Relaxed structures from a DFT study of Mg substituting for Al at the Σ5 (310)[001] symmetric tilt grain boundary in θ-CuAl2

They can include metastable forms and reference structures, such as a clean host or a free molecule. Learned potentials proposed many of the starting structures, and made any amorphous part.

A periodic cell (Al111Cu56Mg), relaxed in r2SCAN with the first 28 atoms held:
168
Lattice="9.5995 0 0 -2.3999 9.4891 0 0 0 26.7024" pbc="T T T"
Cu 1.197 1.057 0
Cu 3.603 1.057 0
Cu 5.996 1.057 0
Cu 8.403 1.057 0
Al 0 3.394 0
Al 4.8 3.394 0
Al 2.4 5.23 0
Al 7.2 5.23 0
Al 0 6.384 0
Al 4.8 6.384 0
Al 2.4 8.301 0
Al 7.2 8.301 0
Al 0 8.804 1.514
Al 4.8 8.804 1.514
Al 2.4 2.554 1.641
Al 7.2 2.554 1.641
Cu -1.173 4.744 1.987
Cu 1.174 4.744 1.987
Cu 3.627 4.744 1.987
Cu 5.973 4.744 1.987
Cu -1.173 4.744 24.716
Cu 1.174 4.744 24.716
Cu 3.627 4.744 24.716
Cu 5.973 4.744 24.716
Al 2.4 2.554 25.062
Al 7.2 2.554 25.062
Al 0 8.804 25.188
Al 4.8 8.804 25.188
Al 0.001 0.729 2.244
Al 4.8 0.731 2.245
Al 2.4 6.947 2.272
Al 7.197 6.947 2.273
Al -0.005 3.115 3.516
Al 4.796 3.116 3.522
Al -0.003 6.303 3.614
Al 4.796 6.3 3.62
Cu -1.2 8.561 3.785
Cu 1.192 8.562 3.784
Cu 3.601 8.559 3.786
Cu 5.992 8.561 3.788
Al 2.399 1.306 4.076
Al 7.196 1.306 4.077
Al 2.399 4.495 4.215
Al 7.196 4.494 4.216
Al 2.388 6.933 5.377
Al 7.186 6.929 5.375
Al -0.006 0.594 5.457
Al 4.793 0.593 5.457
Cu 1.191 2.83 5.727
Cu 3.591 2.825 5.739
Cu 5.991 2.827 5.738
Cu 8.39 2.826 5.731
Al -0.016 5.076 5.994
Al 4.786 5.07 6.006
Al -0.013 8.278 6.042
Al 4.788 8.275 6.046
Al 2.377 1.19 7.283
Al 7.187 1.187 7.286
Al 2.38 4.414 7.33
Al 7.185 4.415 7.334
Cu 1.176 6.649 7.61
Cu 3.579 6.646 7.617
Cu -1.219 6.656 7.607
Cu 5.976 6.65 7.616
Al 2.378 8.88 7.868
Al 7.177 8.886 7.878
Al 4.784 2.541 7.983
Al -0.017 2.55 7.966
Al -0.028 4.993 9.14
Al 4.771 4.994 9.148
Al -0.031 8.17 9.266
Al 4.777 8.172 9.261
Cu 3.558 0.898 9.521
Cu 5.989 0.895 9.524
Cu 1.179 0.923 9.551
Cu 8.37 0.922 9.554
Al 2.344 3.206 9.71
Al 7.201 3.204 9.71
Al 2.354 6.409 9.835
Al 7.192 6.397 9.826
Al -0.028 2.539 11.053
Mg 4.77 2.54 11.126
Al 2.368 8.807 11.13
Al 7.173 8.777 11.113
Cu 8.347 4.749 11.38
Cu 1.189 4.754 11.38
Cu 3.526 4.818 11.354
Cu 6.011 4.82 11.356
Al -0.03 6.943 11.714
Al 4.769 6.985 11.723
Al 2.38 0.691 11.838
Al 7.163 0.695 11.841
Al 7.074 3.12 13.345
Al 4.766 4.453 13.349
Al 4.762 1.13 13.448
Al -0.019 1.205 13.353
Al 2.46 3.107 13.35
Al -0.032 4.112 13.351
Al 2.346 6.104 13.363
Al 7.184 6.117 13.359
Cu -1.234 8.443 13.355
Cu 1.168 8.405 13.372
Cu 3.567 8.425 13.383
Cu 5.972 8.468 13.363
Al 2.365 0.671 14.894
Al 7.173 0.697 14.89
Al -0.043 6.927 15
Al 4.779 6.945 15.008
Cu 1.187 4.737 15.326
Cu 8.345 4.741 15.322
Cu 3.534 4.74 15.356
Cu 5.998 4.748 15.355
Al 4.77 2.563 15.642
Al 2.367 8.742 15.631
Al 7.165 8.764 15.607
Al -0.031 2.531 15.652
Al 2.366 6.355 16.882
Al 7.175 6.374 16.872
Al 2.362 3.183 16.979
Al 7.172 3.188 16.977
Cu 1.176 0.922 17.156
Cu 3.568 0.926 17.161
Cu 5.972 0.926 17.159
Cu 8.364 0.925 17.157
Al -0.026 8.179 17.436
Al 4.772 8.184 17.446
Al -0.034 4.991 17.566
Al 4.772 4.994 17.577
Al -0.018 2.556 18.738
Al 4.782 2.557 18.736
Al 2.37 8.889 18.828
Al 7.173 8.89 18.825
Cu -1.223 6.658 19.09
Cu 1.174 6.652 19.091
Cu 3.578 6.657 19.095
Cu 5.976 6.655 19.092
Al 2.38 1.199 19.417
Al 7.181 1.2 19.416
Al 2.384 4.41 19.359
Al 7.186 4.411 19.359
Al -0.019 5.079 20.705
Al 4.784 5.077 20.705
Al -0.013 8.286 20.654
Al 4.787 8.287 20.655
Cu 1.192 2.835 20.974
Cu 3.59 2.83 20.971
Cu 5.992 2.834 20.973
Cu 8.39 2.831 20.972
Al -0.004 0.597 21.242
Al 4.795 0.596 21.244
Al 2.385 6.936 21.328
Al 7.185 6.933 21.328
Al 2.397 4.499 22.488
Al 7.198 4.497 22.489
Al 2.394 1.307 22.626
Al 7.194 1.307 22.625
Cu -1.198 8.562 22.914
Cu 1.193 8.564 22.918
Cu 3.602 8.562 22.915
Cu 5.993 8.564 22.916
Al 0 6.304 23.085
Al 4.8 6.305 23.085
Al -0.004 3.118 23.185
Al 4.796 3.118 23.185
Al 2.399 6.948 24.43
Al 7.199 6.948 24.43
Al 0.003 0.728 24.458
Al 4.801 0.727 24.458

A periodic cell (Al111Cu56Mg), relaxed in r2SCAN with the first 28 atoms held:
168
Lattice="9.5995 0 0 -2.3999 9.4891 0 0 0 26.7024" pbc="T T T"
Cu 1.197 1.057 0
Cu 3.603 1.057 0
Cu 5.996 1.057 0
Cu 8.403 1.057 0
Al 0 3.394 0
Al 4.8 3.394 0
Al 2.4 5.23 0
Al 7.2 5.23 0
Al 0 6.384 0
Al 4.8 6.384 0
Al 2.4 8.301 0
Al 7.2 8.301 0
Al 0 8.804 1.514
Al 4.8 8.804 1.514
Al 2.4 2.554 1.641
Al 7.2 2.554 1.641
Cu -1.173 4.744 1.987
Cu 1.174 4.744 1.987
Cu 3.627 4.744 1.987
Cu 5.973 4.744 1.987
Cu -1.173 4.744 24.716
Cu 1.174 4.744 24.716
Cu 3.627 4.744 24.716
Cu 5.973 4.744 24.716
Al 2.4 2.554 25.062
Al 7.2 2.554 25.062
Al 0 8.804 25.188
Al 4.8 8.804 25.188
Al 0 0.73 2.242
Al 4.8 0.729 2.243
Al 2.399 6.948 2.272
Al 7.199 6.947 2.272
Al -0.004 3.115 3.516
Al 4.796 3.115 3.515
Al -0.003 6.304 3.613
Al 4.797 6.304 3.614
Cu -1.198 8.563 3.786
Cu 1.192 8.563 3.786
Cu 3.601 8.563 3.785
Cu 5.992 8.564 3.786
Al 2.398 1.306 4.075
Al 7.199 1.307 4.074
Al 2.398 4.493 4.213
Al 7.198 4.496 4.214
Al 2.387 6.936 5.37
Al 7.188 6.939 5.371
Al -0.006 0.594 5.459
Al 4.794 0.593 5.46
Cu 1.193 2.828 5.729
Cu 3.591 2.826 5.73
Cu 5.994 2.83 5.727
Cu 8.391 2.828 5.73
Al -0.013 5.076 5.992
Al 4.786 5.075 5.995
Al -0.011 8.289 6.047
Al 4.787 8.291 6.043
Al 2.382 1.195 7.295
Al 7.186 1.196 7.294
Al 2.383 4.411 7.336
Al 7.186 4.412 7.335
Cu -1.22 6.658 7.603
Cu 1.179 6.655 7.605
Cu 3.581 6.66 7.6
Cu 5.978 6.66 7.601
Al 2.378 8.89 7.88
Al 7.177 8.892 7.882
Al -0.015 2.545 7.969
Al 4.784 2.539 7.963
Al -0.026 4.991 9.118
Al 4.774 4.989 9.101
Al -0.026 8.17 9.268
Al 4.774 8.178 9.265
Cu 1.177 0.917 9.563
Cu 3.568 0.914 9.557
Cu 5.981 0.917 9.553
Cu 8.374 0.922 9.559
Al 2.365 3.171 9.717
Al 7.182 3.174 9.712
Al 2.373 6.383 9.815
Al 7.179 6.378 9.812
Al 4.774 2.531 11.05
Al -0.028 2.534 11.111
Al 7.169 8.747 11.105
Al 2.374 8.761 11.11
Cu 1.201 4.736 11.341
Cu 3.54 4.744 11.297
Cu 6.002 4.744 11.3
Cu 8.341 4.734 11.338
Al -0.025 6.933 11.707
Al 4.77 6.916 11.697
Al 2.367 0.675 11.836
Al 7.179 0.66 11.828
Al -0.035 1.15 13.355
Al 4.779 1.175 13.355
Al 2.246 3.086 13.373
Al 7.288 3.082 13.352
Mg 4.767 4.208 13.352
Al -0.033 4.447 13.354
Al 2.386 6.074 13.35
Al 7.148 6.067 13.351
Cu -1.235 8.41 13.353
Cu 1.174 8.428 13.353
Cu 3.569 8.415 13.353
Cu 5.972 8.4 13.352
Al 2.364 0.668 14.874
Al 7.177 0.657 14.879
Al -0.029 6.932 14.999
Al 4.767 6.916 15.01
Cu 1.196 4.737 15.368
Cu 3.535 4.745 15.405
Cu 5.997 4.744 15.408
Cu 8.336 4.735 15.367
Al -0.031 2.536 15.595
Al 7.164 8.749 15.601
Al 2.371 8.762 15.598
Al 4.768 2.531 15.656
Al 2.368 6.38 16.893
Al 7.173 6.377 16.895
Al 2.358 3.17 16.99
Al 7.175 3.173 16.995
Cu 1.172 0.917 17.141
Cu 8.369 0.922 17.147
Cu 3.563 0.914 17.15
Cu 5.976 0.917 17.151
Al -0.027 8.172 17.44
Al 4.774 8.178 17.44
Al -0.031 4.991 17.589
Al 4.767 4.988 17.605
Al -0.019 2.546 18.735
Al 4.783 2.539 18.741
Al 2.373 8.889 18.826
Al 7.17 8.891 18.824
Cu -1.223 6.659 19.103
Cu 1.175 6.653 19.101
Cu 3.577 6.661 19.106
Cu 5.974 6.658 19.105
Al 2.378 1.194 19.41
Al 7.182 1.196 19.411
Al 2.383 4.41 19.367
Al 7.186 4.412 19.369
Al -0.018 5.076 20.713
Al 4.78 5.073 20.709
Al -0.012 8.289 20.657
Al 4.787 8.291 20.661
Cu 1.191 2.829 20.973
Cu 3.589 2.824 20.972
Cu 5.992 2.83 20.976
Cu 8.39 2.826 20.974
Al -0.005 0.594 21.244
Al 4.796 0.593 21.243
Al 2.384 6.936 21.335
Al 7.185 6.938 21.335
Al 2.398 4.493 22.489
Al 7.198 4.496 22.489
Al 2.394 1.305 22.627
Al 7.194 1.305 22.629
Cu -1.197 8.562 22.916
Cu 1.193 8.564 22.919
Cu 3.602 8.562 22.918
Cu 5.993 8.563 22.92
Al 0 6.305 23.089
Al 4.801 6.304 23.087
Al -0.004 3.117 23.187
Al 4.796 3.117 23.187
Al 2.398 6.947 24.432
Al 7.199 6.947 24.432
Al 0.002 0.728 24.46
Al 4.802 0.728 24.459

A slab (Al111Cu56Mg), relaxed in r2SCAN with the first 28 atoms held:
168
Lattice="9.5995 0 0 -2.3999 9.4891 0 0 0 38.23" pbc="T T F"
Cu -1.171 4.779 16.171
Cu 1.175 4.779 16.171
Cu 3.628 4.779 16.171
Cu 5.974 4.779 16.171
Al 2.402 2.585 16.505
Al 7.201 2.585 16.505
Al 0.002 8.845 16.641
Al 4.801 8.845 16.641
Al 0.002 6.408 18.136
Al 4.801 6.408 18.136
Cu 1.198 1.093 18.152
Cu 3.605 1.093 18.152
Cu 5.998 1.093 18.152
Cu 8.405 1.093 18.152
Al 0.002 3.423 18.158
Al 4.801 3.423 18.158
Al 2.402 5.254 18.166
Al 7.201 5.254 18.166
Al 2.402 8.339 18.163
Al 7.201 8.339 18.163
Al 0.002 8.835 19.67
Al 4.801 8.835 19.67
Al 2.402 2.576 19.808
Al 7.201 2.576 19.808
Cu -1.171 4.767 20.154
Cu 1.176 4.767 20.154
Cu 3.628 4.767 20.154
Cu 5.975 4.767 20.154
Al 2.411 0.142 6.519
Al 7.211 0.142 6.518
Al 0.009 6.916 6.59
Al 4.809 6.916 6.59
Cu -1.178 4.748 6.791
Cu 1.202 4.749 6.789
Cu 3.622 4.748 6.791
Cu 6.002 4.749 6.788
Al 2.413 8.762 7.141
Al 7.212 8.763 7.141
Al 0.011 2.617 7.183
Al 4.81 2.616 7.181
Al 2.409 3.214 8.347
Al 7.208 3.214 8.347
Al 2.413 6.342 8.287
Al 7.213 6.342 8.286
Cu 1.214 0.979 8.628
Cu 3.604 0.979 8.628
Cu 6.013 0.979 8.628
Cu 8.404 0.979 8.628
Al 0.016 5.065 9.021
Al 4.816 5.065 9.021
Al 0.011 8.248 8.976
Al 4.811 8.248 8.976
Al 0.004 2.604 10.166
Al 4.804 2.604 10.166
Al 2.411 8.931 10.277
Al 7.21 8.93 10.276
Cu -1.19 6.697 10.547
Cu 1.217 6.698 10.548
Cu 3.61 6.697 10.547
Cu 6.016 6.698 10.547
Al 2.412 4.451 10.758
Al 7.211 4.451 10.758
Al 2.406 1.225 10.88
Al 7.205 1.225 10.88
Al 0.007 5.128 12.143
Al 4.807 5.128 12.142
Al 0.008 8.323 12.116
Al 4.808 8.324 12.115
Cu 1.206 2.886 12.4
Cu 3.602 2.886 12.403
Cu 6.005 2.886 12.4
Cu 8.402 2.886 12.403
Al 0.004 0.638 12.688
Al 4.804 0.638 12.689
Al 2.412 6.974 12.778
Al 7.212 6.975 12.778
Al 2.399 4.54 13.942
Al 7.2 4.541 13.942
Al 2.402 1.351 14.064
Al 7.202 1.351 14.065
Cu -1.194 8.602 14.369
Cu 1.201 8.6 14.368
Cu 3.606 8.602 14.37
Cu 6 8.6 14.367
Al 0.002 6.339 14.54
Al 4.802 6.339 14.54
Al 0.003 3.156 14.627
Al 4.803 3.156 14.627
Al -0.001 0.77 15.909
Al 4.799 0.772 15.909
Al 2.401 6.984 15.893
Al 7.201 6.984 15.893
Al 0.001 0.751 20.405
Al 4.8 0.75 20.407
Al 2.4 6.974 20.435
Al 7.202 6.973 20.432
Al 0.007 3.139 21.68
Al 4.805 3.139 21.681
Al 0.002 6.324 21.788
Al 4.8 6.323 21.786
Cu -1.193 8.584 21.953
Cu 1.201 8.586 21.961
Cu 3.606 8.585 21.955
Cu 5.999 8.582 21.954
Al 2.405 1.329 22.249
Al 7.203 1.327 22.246
Al 2.403 4.529 22.384
Al 7.203 4.529 22.382
Al 0.006 0.616 23.631
Al 4.807 0.614 23.648
Al 2.409 6.957 23.558
Al 7.211 6.958 23.557
Cu 1.208 2.858 23.9
Cu 3.605 2.859 23.899
Cu 6.01 2.854 23.898
Cu 8.406 2.859 23.895
Al 0.009 5.11 24.178
Al 4.808 5.108 24.171
Al 0.004 8.303 24.218
Al 4.807 8.31 24.212
Al 2.411 1.216 25.454
Al 7.209 1.216 25.455
Al 2.409 4.438 25.523
Al 7.211 4.432 25.521
Cu -1.183 6.678 25.808
Cu 1.21 6.683 25.809
Cu 3.611 6.691 25.797
Cu 6.013 6.687 25.789
Al 0.009 2.587 26.131
Al 4.809 2.576 26.129
Al 2.405 8.924 26.083
Al 7.219 8.921 26.056
Al 0.015 5.017 27.338
Al 4.816 5.016 27.271
Al 4.818 8.237 27.439
Al 0.013 8.21 27.489
Cu 1.221 0.959 27.693
Cu 3.605 0.97 27.726
Cu 6.015 0.98 27.731
Cu 8.405 0.97 27.694
Al 2.39 3.199 27.906
Al 7.225 3.206 27.914
Al 2.394 6.413 28.049
Al 7.223 6.386 28.031
Al 7.208 8.825 29.208
Al 0.009 2.484 29.273
Al 4.807 2.577 29.261
Al 2.424 8.843 29.252
Cu 3.61 4.766 29.463
Cu 6.007 4.768 29.476
Cu -1.189 4.713 29.586
Cu 1.207 4.71 29.583
Al 4.803 6.975 29.822
Al 0.017 6.909 29.892
Al 2.426 0.617 30.005
Al 7.205 0.66 30.013
Al 2.498 3.125 31.091
Al 7.115 3.157 31.125
Al 7.165 6.285 31.114
Al 2.458 6.237 31.158
Cu -1.194 8.438 31.422
Cu 1.237 8.412 31.427
Cu 3.602 8.442 31.428
Cu 6.017 8.472 31.418
Al 0.04 1.125 31.648
Al 0.016 3.833 31.699
Al 4.796 4.392 31.696
Mg 4.804 1.304 31.915

A slab (Al111Cu56Mg), relaxed in r2SCAN with the first 28 atoms held:
168
Lattice="9.5995 0 0 -2.3999 9.4891 0 0 0 38.23" pbc="T T F"
Cu -1.171 4.779 16.171
Cu 1.175 4.779 16.171
Cu 3.628 4.779 16.171
Cu 5.974 4.779 16.171
Al 2.402 2.585 16.505
Al 7.201 2.585 16.505
Al 0.002 8.845 16.641
Al 4.801 8.845 16.641
Al 0.002 6.408 18.136
Al 4.801 6.408 18.136
Cu 1.198 1.093 18.152
Cu 3.605 1.093 18.152
Cu 5.998 1.093 18.152
Cu 8.405 1.093 18.152
Al 0.002 3.423 18.158
Al 4.801 3.423 18.158
Al 2.402 5.254 18.166
Al 7.201 5.254 18.166
Al 2.402 8.339 18.163
Al 7.201 8.339 18.163
Al 0.002 8.835 19.67
Al 4.801 8.835 19.67
Al 2.402 2.576 19.808
Al 7.201 2.576 19.808
Cu -1.171 4.767 20.154
Cu 1.176 4.767 20.154
Cu 3.628 4.767 20.154
Cu 5.975 4.767 20.154
Al 2.413 0.143 6.519
Al 7.212 0.143 6.519
Al 0.012 6.917 6.592
Al 4.812 6.917 6.592
Cu -1.176 4.749 6.792
Cu 1.204 4.749 6.789
Cu 3.623 4.749 6.792
Cu 6.003 4.75 6.789
Al 2.414 8.763 7.14
Al 7.213 8.764 7.14
Al 0.012 2.617 7.183
Al 4.812 2.617 7.183
Al 2.41 3.215 8.347
Al 7.21 3.215 8.348
Al 2.414 6.342 8.287
Al 7.214 6.343 8.287
Cu 1.215 0.98 8.628
Cu 3.606 0.979 8.628
Cu 6.015 0.98 8.629
Cu 8.405 0.979 8.628
Al 0.018 5.065 9.022
Al 4.818 5.065 9.022
Al 0.012 8.249 8.977
Al 4.812 8.249 8.978
Al 0.005 2.604 10.167
Al 4.805 2.604 10.167
Al 2.412 8.931 10.277
Al 7.212 8.931 10.277
Cu -1.189 6.697 10.547
Cu 1.218 6.698 10.547
Cu 3.611 6.697 10.546
Cu 6.018 6.698 10.548
Al 2.412 4.451 10.759
Al 7.212 4.451 10.759
Al 2.407 1.226 10.881
Al 7.206 1.226 10.881
Al 0.008 5.128 12.143
Al 4.808 5.128 12.143
Al 0.009 8.324 12.115
Al 4.809 8.324 12.115
Cu 1.206 2.886 12.4
Cu 3.603 2.886 12.403
Cu 6.006 2.886 12.4
Cu 8.403 2.886 12.404
Al 0.005 0.638 12.689
Al 4.804 0.638 12.688
Al 2.412 6.975 12.778
Al 7.212 6.975 12.778
Al 2.4 4.54 13.942
Al 7.2 4.54 13.943
Al 2.403 1.351 14.064
Al 7.203 1.351 14.064
Cu -1.193 8.602 14.369
Cu 1.201 8.6 14.368
Cu 3.607 8.602 14.369
Cu 6.001 8.6 14.368
Al 0.003 6.339 14.54
Al 4.802 6.339 14.54
Al 0.003 3.155 14.628
Al 4.803 3.156 14.627
Al 0 0.771 15.909
Al 4.8 0.771 15.909
Al 2.402 6.984 15.893
Al 7.202 6.984 15.892
Al 0.002 0.751 20.406
Al 4.801 0.751 20.407
Al 2.4 6.972 20.434
Al 7.201 6.972 20.435
Al 0.006 3.14 21.679
Al 4.804 3.14 21.681
Al 0.002 6.322 21.789
Al 4.801 6.321 21.79
Cu -1.194 8.583 21.954
Cu 1.199 8.583 21.955
Cu 3.607 8.583 21.951
Cu 5.998 8.582 21.955
Al 2.403 1.33 22.244
Al 7.202 1.329 22.246
Al 2.401 4.531 22.385
Al 7.202 4.53 22.383
Al 0.004 0.617 23.632
Al 4.805 0.617 23.629
Al 2.407 6.959 23.563
Al 7.21 6.955 23.56
Cu 1.206 2.859 23.899
Cu 3.603 2.861 23.898
Cu 6.006 2.859 23.899
Cu 8.403 2.86 23.896
Al 0.006 5.11 24.177
Al 4.804 5.109 24.18
Al 0.005 8.299 24.216
Al 4.803 8.303 24.212
Al 2.41 1.214 25.44
Al 7.206 1.216 25.443
Al 2.406 4.431 25.53
Al 7.208 4.432 25.528
Cu -1.187 6.676 25.811
Cu 1.207 6.677 25.812
Cu 3.608 6.683 25.804
Cu 6.008 6.682 25.797
Al 0.008 2.596 26.132
Al 4.805 2.6 26.135
Al 2.404 8.917 26.056
Al 7.211 8.914 26.059
Al 0.012 5.013 27.338
Al 4.809 5.026 27.321
Al 4.81 8.229 27.449
Al 0.013 8.212 27.485
Cu 1.218 0.969 27.685
Cu 3.604 0.973 27.683
Cu 6.01 0.976 27.686
Cu 8.401 0.972 27.685
Al 2.406 3.208 27.935
Al 7.204 3.206 27.933
Al 7.212 6.373 28.038
Al 2.401 6.392 28.051
Al 2.413 8.846 29.216
Al 7.203 8.82 29.195
Al 0.007 2.512 29.252
Al 4.802 2.545 29.288
Cu 3.608 4.758 29.543
Cu 6.004 4.75 29.54
Cu -1.189 4.726 29.577
Cu 1.202 4.732 29.579
Al 4.799 6.979 29.846
Al 0.009 6.949 29.901
Al 2.417 0.642 29.955
Al 7.193 0.639 29.958
Al 2.488 3.086 31.117
Al 7.13 3.084 31.119
Al 2.408 6.346 31.077
Al 7.202 6.335 31.069
Cu -1.206 8.499 31.415
Cu 1.223 8.523 31.431
Cu 3.589 8.52 31.441
Cu 6.008 8.492 31.423
Al -0.006 1.168 31.63
Al 4.798 1.273 31.684
Al 0.011 3.87 31.687
Mg 4.808 4.459 31.95

A slab (Al111Cu56Mg), relaxed in r2SCAN with the first 28 atoms held:
168
Lattice="9.5995 0 0 -2.3999 9.4891 0 0 0 38.23" pbc="T T F"
Cu -1.171 4.779 16.171
Cu 1.175 4.779 16.171
Cu 3.628 4.779 16.171
Cu 5.974 4.779 16.171
Al 2.402 2.585 16.505
Al 7.201 2.585 16.505
Al 0.002 8.845 16.641
Al 4.801 8.845 16.641
Al 0.002 6.408 18.136
Al 4.801 6.408 18.136
Cu 1.198 1.093 18.152
Cu 3.605 1.093 18.152
Cu 5.998 1.093 18.152
Cu 8.405 1.093 18.152
Al 0.002 3.423 18.158
Al 4.801 3.423 18.158
Al 2.402 5.254 18.166
Al 7.201 5.254 18.166
Al 2.402 8.339 18.163
Al 7.201 8.339 18.163
Al 0.002 8.835 19.67
Al 4.801 8.835 19.67
Al 2.402 2.576 19.808
Al 7.201 2.576 19.808
Cu -1.171 4.767 20.154
Cu 1.176 4.767 20.154
Cu 3.628 4.767 20.154
Cu 5.975 4.767 20.154
Al 2.426 0.141 6.521
Al 7.197 0.201 6.527
Mg 4.817 2.32 6.642
Al 0.036 6.894 6.58
Al 4.801 6.953 6.588
Cu -1.186 4.74 6.797
Cu 1.212 4.718 6.786
Cu 3.638 4.764 6.768
Cu 5.996 4.784 6.77
Al 7.201 8.802 7.125
Al 0.003 2.624 7.231
Al 2.426 8.735 7.195
Al 2.489 3.187 8.299
Al 7.126 3.199 8.307
Al 2.412 6.306 8.299
Al 7.218 6.382 8.271
Cu 1.221 0.978 8.639
Cu 3.607 0.952 8.661
Cu 6.007 0.963 8.677
Cu 8.4 0.987 8.652
Al 0.009 5.06 9.018
Al 4.826 5.078 8.993
Al 0.007 8.23 8.973
Al 4.815 8.259 8.994
Al 4.805 2.618 10.133
Al 0.007 2.608 10.169
Al 2.405 8.914 10.3
Al 7.216 8.927 10.277
Cu -1.193 6.692 10.548
Cu 6.018 6.702 10.548
Cu 1.216 6.683 10.552
Cu 3.611 6.692 10.551
Al 2.424 4.442 10.737
Al 7.202 4.447 10.739
Al 2.405 1.218 10.89
Al 7.209 1.218 10.898
Al 0.005 5.129 12.146
Al 4.811 5.126 12.133
Al 0.006 8.315 12.119
Al 4.81 8.313 12.127
Cu 1.21 2.892 12.392
Cu 3.607 2.889 12.396
Cu 6.005 2.886 12.395
Cu 8.402 2.89 12.397
Al 0.005 0.64 12.688
Al 4.806 0.643 12.694
Al 2.412 6.976 12.778
Al 7.21 6.968 12.783
Al 2.401 4.538 13.942
Al 7.2 4.536 13.945
Al 2.403 1.355 14.062
Al 7.205 1.352 14.063
Cu -1.194 8.603 14.371
Cu 1.201 8.603 14.369
Cu 3.607 8.603 14.374
Cu 6.002 8.6 14.373
Al 0.001 6.34 14.541
Al 4.804 6.337 14.537
Al 0.004 3.155 14.625
Al 4.804 3.159 14.625
Al -0.002 0.772 15.908
Al 4.799 0.773 15.909
Al 2.4 6.984 15.892
Al 7.203 6.983 15.893
Al 0 0.748 20.407
Al 4.801 0.747 20.407
Al 2.401 6.972 20.434
Al 7.2 6.972 20.434
Al 0.005 3.139 21.677
Al 4.804 3.138 21.676
Al 0.001 6.321 21.792
Al 4.801 6.321 21.791
Cu -1.193 8.581 21.955
Cu 1.199 8.581 21.957
Cu 3.606 8.581 21.955
Cu 5.999 8.581 21.958
Al 2.403 1.327 22.244
Al 7.203 1.327 22.244
Al 2.401 4.53 22.381
Al 7.201 4.53 22.381
Al 0.005 0.617 23.631
Al 4.805 0.617 23.631
Al 2.408 6.955 23.565
Al 7.208 6.955 23.565
Cu 1.207 2.86 23.895
Cu 3.604 2.863 23.893
Cu 6.006 2.86 23.894
Cu 8.404 2.863 23.893
Al 0.006 5.108 24.184
Al 4.805 5.108 24.183
Al 0.004 8.299 24.218
Al 4.803 8.299 24.218
Al 2.41 1.219 25.433
Al 7.209 1.219 25.434
Al 2.407 4.425 25.536
Al 7.207 4.425 25.535
Cu -1.19 6.675 25.813
Cu 1.208 6.675 25.81
Cu 3.61 6.675 25.813
Cu 6.008 6.675 25.81
Al 0.008 2.603 26.124
Al 4.808 2.603 26.124
Al 2.41 8.915 26.051
Al 7.209 8.914 26.051
Al 0.011 5.013 27.34
Al 4.81 5.013 27.34
Al 0.013 8.23 27.452
Al 4.813 8.23 27.452
Cu 1.216 0.978 27.672
Cu 3.607 0.978 27.671
Cu 6.016 0.978 27.672
Cu 8.407 0.978 27.671
Al 2.408 3.212 27.944
Al 7.207 3.212 27.943
Al 2.408 6.377 28.048
Al 7.207 6.376 28.048
Al 0.008 2.527 29.246
Al 4.807 2.527 29.246
Al 2.414 8.836 29.191
Al 7.214 8.836 29.191
Cu -1.187 4.748 29.589
Cu 1.204 4.748 29.588
Cu 3.613 4.748 29.59
Cu 6.003 4.748 29.588
Al 2.411 0.63 29.932
Al 7.211 0.631 29.933
Al 0.007 6.982 29.866
Al 4.807 6.982 29.866
Al 2.407 6.386 31.033
Al 7.207 6.386 31.032
Al 2.412 3.051 31.09
Al 7.212 3.052 31.09
Cu -1.201 8.52 31.421
Cu 1.22 8.519 31.42
Cu 3.598 8.519 31.421
Cu 6.019 8.519 31.419
Al 0.008 1.198 31.631
Al 4.808 1.197 31.631
Al 0.013 3.916 31.705
Al 4.813 3.915 31.705
